Computed values

YAgMgCl6 (space group P312) / HSE06 / calculated smallest direct gap: 5.33 eV
orthorhombic SnRb₂O₂ (space group P2₁2₁2₁) / an independent-particle absorption spectrum (r²SCAN+rVV10, shifted to HSE06's gap) / birefringence at 589 nm: 0.107 / refractive index at 589 nm: 2.02 / calculated energy of the absorption threshold above the fundamental gap: 0.00 eV
trigonal MgAg₂Se₂ (space group P3̄m1) / r²SCAN / electron band mass: 0.11 mₑ
rhombohedral In₂Rh₃Se₂ (space group R3̄m) / r²SCAN / theoretical density: 8.80 g/cm^3 / E_compound − E_competing phases: 7 meV per atom / cohesive energy Ec: 4.26 eV per atom / DOS at EF: 0.48 per eV per atom
orthorhombic AlCuCa₂C₂ (space group Ibam) / r²SCAN+rVV10 / static dielectric constant ε0: 31.0
orthorhombic LuLaSe₃ (space group Pnma), temperature: 300 / Boltzmann equation in PET-MAD, on a structure that the potential relaxed and DFT didn't / average κL at 300 K (MLIP, BTE): 1.61 W/(m K) / largest eigenvalue of the κl tensor at 300 K (MLIP + BTE): 1.85 W/(m K) / phonon thermal conductivity κph in the direction where it is lowest, from the Boltzmann equation with an ML potential at 300 K: 1.44 W/(m K) / ratio of largest to smallest principal lattice thermal conductivity at 300 K from the phonon Boltzmann equation with a machine-learnt potential: 1.28 / average isotopically pure lattice thermal conductivity at 300 K (BTE, machine-learning potential): 1.63 W/(m K) / phonon ⟨Γ/ω⟩ at 300 K (MLIP, BTE): 1.7 %
tetragonal MgRb₂Br₄ (space group I4/mmm) / DD-r²SCANH with spin-orbit coupling / calculated energy gap: 6.83 eV
Mg6Ir7Al16 (space group Fm-3m) / r²SCAN / cell volume per atom: 15.9 Å^3/atom
Cu3Au-type Au₃Li / isotropic Eliashberg theory in r²SCAN / Tc obtained from the isotropic Eliashberg equations with the r²SCAN functional: 0.0 K
rhombohedral YTl₂LiCl₆ (space group R3̄) / HSE06 / calculated smallest direct gap: 5.30 eV
tetragonal Rh₃Ru₃Ge₈ (space group I4̄) / r²SCAN, from the Fermi surface / mean plasma frequency: 1.97 eV
Gd2SnO2Br4 (space group Imm2) / r²SCAN+rVV10 / theoretical density: 6.04 g/cm^3 / cohesive energy Ec: 5.01 eV per atom
monoclinic RbICl₂ (space group P2₁/c) / r²SCAN+rVV10 / cell volume per atom: 33.9 Å^3/atom
orthorhombic K₂O₂ (space group Cmce) / r²SCAN+rVV10 / orientation-averaged dn/dp: 5.83 10⁻³ per GPa / max. stress optical coefficient (SOC): 7.8 per TPa / maximum acousto-optical figure of merit n⁶p²/(ρv³) for longitudinal sound waves: 1.71 10⁻¹⁵ s³/kg / largest Brillouin scattering figure of merit n⁷p²/ρv: 47.3 10⁻⁹ m² s/kg
tetragonal NiHf₂ (space group I4/mcm) / PBEsol / Allen–Dynes logarithmic average frequency: 9.7 meV / London penetration depth λL in the clean limit: 107 nm / superconducting coherence length in the clean limit: 106 nm / superconducting gap anisotropy on the Fermi surface: 60 % / λep⟨(ħω)²⟩: 98 meV²
LaIr2Al2B (space group P4/mmm) / r²SCAN+rVV10 / cell volume per atom: 16.7 Å^3/atom
orthorhombic Cs₂P₂Se₆ (space group Immm) / r²SCAN+rVV10 / magnetization M: 0.00 μB/atom
La3Mg (space group Pm-3m) / PBEsol with the coupling to phonons / Sommerfeld constant γ: 26.39 mJ/(mol K²)
tetragonal AlZnYbH (space group P4/nmm) / r²SCAN / magnetization M: 0.00 μB/atom
monoclinic Zr₂PdSeS₃ (space group Pm) / r²SCAN / hole effective mass in the heaviest direction: 1.75 mₑ / density of states effective mass of holes mdh: 0.62 mₑ / splitting between the top two valence bands at the VBM: 0.26 eV / minimum splitting between the top two valence bands near the VBM: 0.22 eV
trigonal Mg₂SrSb₂ (space group P3̄m1) / r²SCAN+rVV10 / electron band mass: 0.33 mₑ
LiTaMoO6 (space group P21/c) / LDA / magnetization M: 0.00 μB/atom
cubic ZnPtGe (space group F4̄3m) / PBEsol with the coupling to phonons / Sommerfeld constant γ: 6.74 mJ/(mol K²)
cubic Re₃UC (space group Pm3̄m), (111) slab / r²SCAN / surface energy γ: 2.65 J/m²